Simulation summary

DFT (r2SCAN) gives CaCo$_{2}$O$_{4}$ (P2$_{1}$/m, monoclinic) a total magnetic moment per atom of 0.00 μ_B/atom.

DFT (r2SCAN) predicts that Sc$_{3}$InB$_{4}$ (P-6m2, hexagonal) has a mass of Al taken up in step 1 relative to initial sample mass of 9.2 %.

DFT (r2SCAN) predicts that YSi on ZnS(110) has an interface energy per unit area of -1.61 J m⁻².

r2SCAN+rVV10 predicts that bismuth oxybromide/HfSeS bilayer has a binding energy between the layers of 12.0 meV Å⁻², an interlayer distance d of 3.41 Å and an interfacial dipole step ΔV of -0.0445 eV.

DFT-PBEsol gives β-zirconium monosilicide (partner: GaN(10-10)) a PBEsol work of adhesion W$_{ad}$ with GaN(10−10) of 1.84 J m⁻², a wetting ratio W$_{ad}$/2γ with GaN(10−10) (PBEsol) of 0.51 and an interface energy with GaN(10−10) (PBEsol) of 1.72 J m⁻².

DFT (r2SCAN) predicts that ZrTaB4 (P6/mmm) has a formation enthalpy of -0.89 eV per atom.

r2SCAN+rVV10 gives Fd-3m Si(100) on C2/c Bi2Se3O10(100) a work of separation of 1.98 J m⁻², a shortest nearest-neighbor distance across the interface of 1.64 Å and an interface dipole barrier of -0.684 eV.

DFT (r2SCAN) gives Hf$_{7}$Ti$_{2}$CdSn$_{2}$ (P4/mmm, tetragonal) a B$_{0}$ of 109 GPa.